crystal, case, functional, remark, "In 1s binding energy shift in the initial-state approximation, relative to the In mean in the pristine film [eV]", "In 1s BE shift (initial state only, same atom, defective minus pristine) [eV]"
a-InGaZnO4 at a low density of 4.75 g/cm³, "In atom (bonded to 4 O; 2.13 Å from the defect) at an O vacancy holding one H (charge +1; as H on metal; the missing O was bonded to 2 In and 1 Ga; nearest metals Ga at 1.7 Å, In at 2.1 Å, Zn at 3.3 Å, In at 3.4 Å and In at 3.6 Å)", r2SCAN, "not checked against measurements; a learned potential made the glass; includes a lasting rearrangement of the glass; without the cell's charged background, about 0.2 eV higher per unit of positive charge; with the core hole its sign may differ", 0.32, 0.40